Calculated properties

crystal & case & theory & remark & result \\
\hline
Hf$_{0.5}$Zr$_{0.5}$O$_2$ (polar orthorhombic Pca2₁) doped with Ba on 3.12% of the cation sublattice and charge-balanced by vacancies on 1.56% of O sites & (111)-oriented film at 0% epitaxial strain, biaxial, one Zr$_{16}$Hf$_{15}$BaO$_{63}$ special quasirandom structure, uniform switching in which polar layers become spacers and vice versa & r2SCAN & not checked against measurements & energy barrier to polarisation reversal, ΔE$_b$ 63.8 meV per formula unit; energy of the switched state relative to the initial state, with the dopant sites unchanged 26.1 meV per formula unit; ferroelectric polarization P$_s$ along c, half of the total reversal 2P_s 47.1 μC cm⁻² \\
polar orthorhombic (Pca21) Hf$_{0.5}$Zr$_{0.5}$O$_2$ with Ti on 12.5% of the cation sites & (111) film, 0% biaxial strain, one Hf$_{14}$Zr$_{14}$Ti$_4$O$_{64}$ SQS, lowest-barrier unconstrained switching path found, 32 f.u. & PBEsol & not checked against measurements; may be too low & energy barrier to polarisation reversal, ΔE$_b$ 32.6 meV per formula unit \\